Calculations on a surface N atom (bonded to 4 Ta, and to Si of the adsorbate; 0.2 Å above the adsorbate-free surface's top heavy atom) beside intact adsorbed trisilylamine on clean cubic TaN(100) in a distorted geometry (at a coverage of 0.65/nm²) with r2SCAN+rVV10 (remark: the thin slab distorts; the surface is metastable, as it has a lower form; at best metastable, as a reacted form is lower; a bond of the surface opens) yield a smallest bonded N–Ta distance of 2.21 Å, a longest N-Ta bond distance of 2.30 Å and a N(surface)-Si(adsorbate) bond distance of 1.81 Å.